## Sc2InBN4 (P2/m)
DFT-PBE results
formation enthalpy: -0.82 eV atom⁻¹

## Ag-Al compound AgAl<sub>4</sub> (P-6m2), -1% biaxial strain in the (11-20) plane
DFT-PBEsol results
lattice parameter a: 2.871 Å
unit cell dimension c: 22.46 Å
crystallographic density D<sub>x</sub>: 4.425 g/cm³
average nearest-neighbor distance ⟨d<sub>NN</sub>⟩: 2.784 Å
d<sub>min</sub>(Ag–first shell): 2.755 Å
maximum first-shell bond length around silver: 2.914 Å